- CaRh<sub>2</sub>Si<sub>2</sub> (space group I4/mmm), neutral vacant Ca site (Va<sub>Ca</sub>), under calcium-rich conditions: r2SCAN meta-GGA defect formation enthalpy ΔH<sub>f</sub> 3.57 eV
- MgHgTe<sub>2</sub> (space group F-43m), neutral vacant Hg site (Va<sub>Hg</sub>), under mercury-rich conditions: r2SCAN+rVV10 defect formation enthalpy ΔH<sub>f</sub> 1.82 eV